First-principles data

Sn2PbSi [#160] | RPBE | N(E) within ~0.2 eV of E_F: 0.147 states/eV per atom | isotropic shear modulus μ (Hill approximation): 20.33 GPa | polycrystalline Young's modulus (Hill): 50.98 GPa | C11: 64.58 GPa | C12: 22.04 GPa | C13: 17.27 GPa
SrZnOsO4 [#107], at a pressure of 3 GPa | AM05 | N(E) within ~0.2 eV of E_F: 0.423 states/eV per atom
InAl3O6 [R-3], R-3 order with 50% unlike pairs | MACE-MPA-0 (machine-learned potential) | mean atomic volume: 9.8 Å^3/atom
BiI3 [#162] | DFT (LDA) | electron band mass: 0.33 m₀
Nb3VN4 [#221] | DFT-r2SCAN | calculated band gap: 0.00 eV
CaIn2SiGe [#107], constrained to the EuIn2SiGe lattice | DFT-PBEsol | N(E) within ~0.2 eV of E_F: 0.416 states/eV per atom
ScTiBiAlO6 [#146], +0.8% (0001) biaxial strain | DFT-PBEsol | lattice parameter a: 5.435 Å | c lattice constant: 13.41 Å | volumetric mass density: 6.169 g cm⁻³ | avg. NN distance r_NN: 1.990 Å | shortest center-to-vertex distance in the Bi coordination polyhedron: 2.283 Å | maximum first-shell Bi–neighbour separation r_max: 2.283 Å
ordered Cd0.5Zn0.5Se0.5Te0.5 [#25] | SevenNet-l3i5+D3(BJ) (machine-learned potential) | frequency of the lowest Γ-point optical mode (negative values denote imaginary frequencies): 39.48 cm-1